Computed values

Q: What does SevenNet-l3i5 (machine-learned potential) give for Pb₂CaTe₃ [#139]?
A: The bulk modulus is 34 GPa.

Q: What does PBEsol give for In₅Pd [#123]?
A: The bulk modulus is 53 GPa.

Task: estimate the LDA result for Cd₂SeTe [#156].
Answer: bulk modulus 49 GPa

Task: estimate the PBEsol result for CuMo₂Nb₃ [#123].
Answer: bulk modulus 210 GPa

Task: estimate the PET-MAD-S 1.6 (machine-learned potential) result for Rh₃V₂ [#71].
Answer: bulk modulus 210 GPa

Q: What does PBEsol give for CuNiSr₂ [#194]?
A: The bulk modulus is 26 GPa.

Q: What does r2SCAN give for PbCo₂V [#139] (at the lattice parameters of VCo₂Ge) (remark: doubtful)?
A: The bulk modulus is 377 GPa.

Q: What does MACE-MPA-0 (machine-learned potential) give for PdTa2Ge2 [C2/m]?
A: The bulk modulus is 185 GPa.

Task: estimate the SOGGA result for AuNi₃S [#221].
Answer: bulk modulus 168 GPa

Task: estimate the SevenNet-l3i5 (machine-learned potential) result for Ni₂Co₃Fe₃ [#69].
Answer: bulk modulus 231 GPa

Q: What does MACE-MPA-0 (machine-learned potential) give for Fe₃PuB₂ [#191]?
A: The bulk modulus is 229 GPa.

Q: What does MACE-MPA-0 (machine-learned potential) give for NiTiSi₃ [#65]?
A: The bulk modulus is 128 GPa.

Task: estimate the PBEsol result for YBaSe₂Cl [#123].
Answer: bulk modulus 50 GPa

Task: estimate the SevenNet-l3i5 (machine-learned potential) result for AcLi₃As₂ [#164].
Answer: bulk modulus 44 GPa

Task: estimate the SevenNet-l3i5 (machine-learned potential) result for AlCu5 [P2/m].
Answer: bulk modulus 141 GPa

Task: estimate the HISS result for Sr3PbH2 [Cmcm].
Answer: bulk modulus 29 GPa

Task: estimate the PET-OMat-S (machine-learned potential) result for ZrTiSi [I4/mmm].
Answer: bulk modulus 125 GPa

Task: estimate the PET-MAD-S 1.6 (machine-learned potential) result for Mg8Pt4Pd2LiZn [P2/m].
Answer: bulk modulus 86 GPa

Q: What does PBEsol give for CdPtSn [F-43m] (on the lattice of MgPtSn)?
A: The bulk modulus is 129 GPa.

Q: What does SevenNet-l3i5 (machine-learned potential) give for MoW₆Nb [#123]?
A: The bulk modulus is 272 GPa.

Task: estimate the MACE-MPA-0 (machine-learned potential) result for Al₃Mo₂ [#139].
Answer: bulk modulus 159 GPa

Task: estimate the rVV10 result for C₁₆H₂₀Te₂ [#2].
Answer: bulk modulus 13 GPa

Q: What does r2SCAN give for YGeTaO₆ [#163]?
A: The bulk modulus is 173 GPa.

Task: estimate the PBEsol result for Lu3Zn4Si2 [P-62m].
Answer: bulk modulus 98 GPa

Task: estimate the HSE06 result for spinel Al₂CdO₄ [#227] (pressure: 4 GPa).
Answer: bulk modulus 213 GPa

Q: What does SevenNet-0 (machine-learned potential) give for ZrSiS₄ [#141]?
A: The bulk modulus is 73 GPa.

Q: What does PBEsol give for CuPdV₂ [#123]?
A: The bulk modulus is 206 GPa.

Task: estimate the SevenNet-l3i5 (machine-learned potential) result for Al₃CuAg₂ [#123] (at the lattice parameters of Rh₂CuAl₃).
Answer: bulk modulus 182 GPa

Task: estimate the r2SCAN result for Ta₂Na₂Se₃S [#156].
Answer: bulk modulus 76 GPa

Q: What does PBEsol give for CsAgAu2Se2 [C2/m]?
A: The bulk modulus is 13 GPa.

Task: estimate the SevenNet-l3i5 (machine-learned potential) result for TiHfCl₆ [#225].
Answer: bulk modulus 43 GPa

Task: estimate the HSE06 result for KHSe [P21/m] (on the lattice of RbHSe).
Answer: bulk modulus 6 GPa